Computed values

PET-MAD-S 1.6 (machine-learned potential) run on Cs2SiH6 (space group Fm-3m) finished: lowest zone-centre optic mode frequency (negative when imaginary) = 69.23 1/cm